Computed values

Q: What does r²SCAN give for the (010) surface of CsCuZrSe3 (space group Cmcm)?
A: The surface energy γ is 0.26 J m⁻².